Calculated properties

Q: What does DFT (PBE) give for the (001) face of tetragonal gamma-LiAlO2 (14.1 Å film)?
A: The ionization energy is 6.30 eV.

Q: What does r2SCAN meta-GGA give for InGaPSb in P3m1?
A: The density of states within about 0.2 eV of the Fermi level is 0.128 states/eV per atom.

Task: estimate the MACE-MPA-0 (machine-learned potential) result for neutral S on the Se site in In4Te2SeS in P3m1, trigonal (32-atom cell, from the pure elements) (remark: doubtful: it includes the strain energy of another functional's geometry).
Answer: formation energy 0.01 eV

Q: What does MS2 give for C substituting for N (site 4 of 4) in alpha-Si3N4 (1 in 16) (remark: doubtful: it includes the strain energy of another functional's geometry)?
A: The substitution energy is 3.73 eV.

Experimentally, Ba0.5Sr0.5TiO3 (alloy, Pm-3m) has an optical gap of 3.05 eV (film, spin-coated at 5500 rpm on Si(100), annealed 850 C, reflectance Tauc plot).
Task: estimate the DFT (PBEsol) result for BaSrTi2O6 in P4mm.
Answer: calculated band gap 1.81 eV

Task: estimate the DFT (PBEsol) result for the (10-10) face of EuIn2Bi2 in P-3m1, trigonal (13.9 Å film) (remark: doubtful).
Answer: density of states within about 0.2 eV of the Fermi level 0.705 states/eV per atom and spin polarisation near the Fermi level 50.92 %

Task: estimate the HSE06 hybrid DFT result for the (100) surface of Ca4P2O in I4/mmm (4.5 Å film).
Answer: calculated band gap 1.55 eV

Q: What does r2SCAN meta-GGA give for ScInSiGeO7 in P1, triclinic?
A: The volume is 12.2 Å³/atom.